Q: What does rev-vdW-DF2 give for a V_Te× center (next to 6 Ge) in YGe₂SbTe₅ (space group P3m1) (36-atom simulation cell)?
A: The mean outward NN displacement Δr around the defect is -0.092 Å and the maximum host-atom displacement is 0.179 Å.